Computed values

DFT (PBEsol) predicts that ordered KNa0.5Li0.5Te0.25Se0.75 (Fmm2) has a bulk modulus of 22 GPa.
HSE06+D3(BJ) gives Sr3Bi2O4Te2 (R-3m) a bulk modulus of 64 GPa.
DFT (PBEsol) predicts that ordered TiGa0.5Al1.5 (Cmmm) has a bulk modulus of 115 GPa.
DFT (PBEsol) predicts that TiHf2Ge6 (C222) has a bulk modulus of 128 GPa.